Calculated properties

CaLa2Bi2 [P4/mbm] was studied in r2SCAN+rVV10, where its shear modulus equals 33 GPa and its modulus of elasticity in tension equals 80 GPa.

Within r²SCAN, MgCoGe [P4/nmm] is found to have a shear modulus of 57 GPa and a modulus of elasticity in tension of 141 GPa.